Computed values

crystal; case; method; remark; result
reaction Ti(cyclo[CCHCHCHCHCH])(C6H6)* → Ti(C6H6)* + cyclo[CCHCHCHCHCH]* on Al-terminated γ-TiAl(110); -; rev-vdW-DF2; this method puts whole depositions too far uphill; ΔE_r (each adsorbed species calculated separately) -0.19 eV
cyclo[C(CH2CH3)CH2CH2CH2CH]* → cyclo[C(CH2CH3)CH2CH2CHCH]* + H* on Ru(0001); -; rev-vdW-DF2; not checked against measurements; ΔE_r (each adsorbed species calculated separately) -0.47 eV
CH2C(N)CHO* dissociation to CH2C(N)CO* + H* at the (111) surface of copper; -; optB88-vdW//rev-vdW-DF2; not checked against measurements; ΔE_r (each adsorbed species calculated separately) 0.95 eV
clean (110) surface of molybdenum; "reaction [C4H9S]* + InMe3 → Me* + [C4H9S]InMe2 (InMe3 = trimethylindium) at a full inhibitor layer of butanethiol (bound by BuSH → C4H9S* + ½ H2; 5.9 per nm²), 1.54 nm² of surface per supercell"; rev-vdW-DF2//r2SCAN+rVV10; "not checked against measurements; other bonds change too"; "ΔE_r for forming the adsorbed products from the non-interacting reactants 1.48 eV; net reaction energy with reactants and products at infinite separation 1.97 eV"
reaction TiF* + H* → Ti* + HF* on Si-terminated C54-TiSi2(111); -; rev-vdW-DF2; this method puts whole depositions too far uphill; ΔE_r (each adsorbed species calculated separately) 2.20 eV
TiN(111) capped by 1 ML O in the next-layer N positions, with one in three O bearing H; reaction OH* + Hacac → acac* + H2O (Hacac = acetylacetone (enol)), 0.93 nm² of surface per supercell; r2SCAN+rVV10; not checked against measurements; "ΔE_r for forming the adsorbed products from the non-interacting reactants -0.01 eV; net reaction energy with reactants and products at infinite separation 0.83 eV; product desorption energy 0.84 eV"
Ir(111) with 3.9×10¹⁴ F/cm² on its terrace; etch step *IrF3 + *F → IrF4(g) (the Ir is an adatom, and takes F from the terrace), periodic surface cell, 1.02 nm² in area; RPBE//r2SCAN+rVV10; not checked against measurements; "E_rxn to the adsorbed product state 0.63 eV; reaction energy with the product kept adsorbed in its lowest-energy geometry found 0.52 eV"
the reaction CH3CC* → CH3C* + C* on Rh(111); -; r2SCAN+rVV10//rev-vdW-DF2; "not checked against measurements; the slab's lower magnetic state isn't used"; ΔE_r (each adsorbed species calculated separately) -0.70 eV
OSG network (SiCOH) of composition Si27C18O45H54 with 1.5 silicon atoms per CH3 group; reaction Si-CH3 + NH3 → Si-NH2 + CH4 of one molecule with one Si-CH3 bond, at one 1.83 Å Si–C linkage selected for a low-energy final state, target Si bonded to 3 O and 1 C, leaving C to 3 H and 1 Si, with Si–C–X angles of 110°, 111° and 113°; r2SCAN+rVV10; "this method missed its lab check on reaction energies; the glass is a bond-switching model"; reaction energy E_rxn (w.r.t. the isolated molecule and bare glass, by-product outgassed, negative if downhill) -0.81 eV
hydroxylated monoclinic HfO2(-111), with 2.3 terminal OH and 2.3 bridging OH per nm²; "reaction O-H* + O-Hf(MeCp)2(OMe)* → (O)2Hf(MeCp)2* + MeOH (later ligand exchange; following O-H* + Hf(MeCp)2Me(OMe) → O-Hf(MeCp)2(OMe)* + CH4; the grafted Hf is bonded to one O of the surface), 1.31 nm² cell"; HSE06-D3(BJ)//r2SCAN+rVV10; not checked against measurements; E_rxn to the isolated products, best site sampled 1.62 eV
the reaction COH* → OH* + C* on Si-terminated NiSi2(111); -; optB88-vdW//rev-vdW-DF2; not checked against measurements; ΔE_r (each adsorbed species calculated separately) -0.93 eV
reaction Ta(N(CH3)2)(NH2)* → Ta(N(CH3)2)(NH)* + H* on N-terminated ε-TaN(10-11); -; rev-vdW-DF2; this method puts whole depositions too far uphill; ΔE_r (each adsorbed species calculated separately) -0.97 eV